Zn$_3$Pt$_3$Si$_2$ [Pmmm, #47], P = 12 GPa by PBEsol => d$_{max}$ from Si to its first coordination shell 2.743 Å, volume strain ε$_V$ -5.743 %
RuCo$_2$NiSi$_8$ [Cmmm, #65], P = 2.5 GPa by PBEsol => d$_{max}$ from Si to its first coordination shell 2.952 Å, volume strain ε$_V$ -1.290 %
MoPt$_2$Si$_3$ [Pmc2$_1$, #26], under uniaxial strain of -0.75% in the [001] direction by PBE => d$_{max}$ from Si to its first coordination shell 2.723 Å, mean lateral strain ε$_{lat}$ 0.194 %
B31 nickel monosilicide, +1.2% isotropic strain within the (100) plane by PBE => d$_{max}$ from Si to its first coordination shell 2.693 Å, perpendicular strain ε$_⊥$ along the (100) normal -0.870 %